Formula  Symmetry  Functional  Result
CuHg2AlTe4  Pmn21  the study of doping limits (r2SCAN+rVV10, against HSE06's band edges)  n-type doping limit below the CBM 0.419 eV; p-type pinning level E_pin − E_VBM 0.03 eV
huntite (CaMg₃C₄O₁₂)  -  the study of doping limits (r2SCAN, against HSE06's band edges)  n-type doping limit below the CBM 2.41 eV; p-type pinning level E_pin − E_VBM 0.57 eV
tetragonal In₂GeSe  I4̄2d  the study of doping limits (r2SCAN+rVV10, against HSE06's band edges)  n-type doping limit below the CBM -0.689 eV; p-type pinning level E_pin − E_VBM 0.37 eV
Mg2ZnTeS2  Cmc21  the study of doping limits (r2SCAN, against HSE06's band edges)  n-type doping limit below the CBM 0.31 eV
hexagonal perovskite Nb₄Ba₅O₁₅  -  the study of doping limits (r2SCAN, against HSE06's band edges)  n-type doping limit below the CBM -0.07 eV; p-type pinning level E_pin − E_VBM 1.41 eV
rhombohedral Sn₂K₂O₃  R3̄m  the study of doping limits (r2SCAN+rVV10, against HSE06's band edges)  n-type doping limit below the CBM -0.04 eV; p-type pinning level E_pin − E_VBM -0.74 eV; lower of the n-type and p-type doping limits -0.74 eV
spinel Ge₃N₄  -  the study of doping limits (r2SCAN, against HSE06's band edges)  n-type doping limit below the CBM -0.30 eV; p-type pinning level E_pin − E_VBM 0.52 eV
rhombohedral Sn₂SrP₂  R3̄m  the study of doping limits (r2SCAN+rVV10, against HSE06's band edges)  n-type doping limit below the CBM 0.055 eV; p-type pinning level E_pin − E_VBM -2.06 eV